## monoclinic Co$_{2}$MnO$_{5}$(OH) (space group #8)
r²SCAN results
compression modulus: 190 GPa